Formula & Space group & Functional & Bulk modulus B_0 [GPa] \\
\hline
Hf5ZrS3 & R3 & DFT-PBEsol & 142 \\
ordered ZnSe0.2Te0.8 & Cm, #8 & Stillinger-Weber (force field) & 62 \\